DFT results

The reaction N-H* + In(NMe2)3 → N-In(NMe2)2* + HNMe2 (first ligand exchange) on β-Si3N4(0001) with respective NH2 and NH surface densities of 6.0 and 6.0 nm⁻² (1.50 nm² supercell) was studied in transition-state theory on r²SCAN+rVV10 (remark: this method missed its lab check on barriers), where its log_10 k(100 °C) for barrier crossing by the adsorbed reactant (k in s⁻¹) equals 7.3, its log_10 k(200 °C) for barrier crossing by the adsorbed reactant (k in s⁻¹) equals 8.5, its log_10 k(300 °C) for barrier crossing by the adsorbed reactant (k in s⁻¹) equals 9.2 and its log_10 k(400 °C) for barrier crossing by the adsorbed reactant (k in s⁻¹) equals 9.8.